Simulation summary

Within GGA-PBE, MoP2 in C2/m (strained +1.12% in shear between [010] and [001]) is found to have a nearest-neighbor distance averaged over all atoms of 2.401 Å, a shortest Mo–neighbor distance in the first coordination shell of 2.478 Å and a maximum distance from Mo to its first-shell neighbors of 3.167 Å.
Within PET-MAD-S 1.6 (machine-learned potential), Al7P2As5 in R3m is found to have a mean atomic volume of 22.2 Å^3/atom.
TaVC2 in P4/mmm was studied in GGA-PBEsol, where its density of states within about 0.2 eV of the Fermi energy equals 0.493 states/eV per atom, its avg. Fermi velocity vF equals 5.286 10⁵ m/s, its polycrystalline shear modulus in the Voigt-Reuss-Hill approximation equals 226.1 GPa, its VRH Young's modulus equals 551.6 GPa, its C11 equals 622.9 GPa and its C12 equals 244.1 GPa.
Within MACE-MPA-0 (machine-learned potential), ordered Si0.5Ge0.5 in P3m1 is found to have a C44 of 40.18 GPa.
Within GGA-PBEsol, tetrataenite (NiFe) is found to have an a-axis length of 2.468 Å, a unit-cell parameter c of 3.535 Å, a ρ_calc of 8.837 g/cm^3 and a nearest-neighbor distance averaged over all atoms of 2.468 Å. In the lab, it shows a = 2.533, c = 3.582 Å (tetrataenite, X-ray diffraction). In the lab, NiFe (tetrataenite, P4/mmm) shows a density of 8.275 g/cm³ (calculated from cell).
Ti3IrSi4 in Pm ((001) plane strained biaxially by -1%) was studied in r²SCAN, where its maximum distance from Ir to its first-shell neighbors equals 2.639 Å and its perpendicular strain ε⊥ along the (001) normal equals 1.268 %.
Within GFN1-xTB (tight binding), ordered PbS0.25Se0.5Te0.25 in Cm ((100) plane strained biaxially by +0.75%) is found to have a mean atomic volume of 26.2 Å^3/atom.
CsGeI3 in P4/mbm (in the unit cell of CsSnI3) was studied in PBE0@PBE, where its theoretical minimum direct band gap equals 2.145 eV. When unstrained CsGeI3 (R3m) is measured, the band gap is 1.6 eV.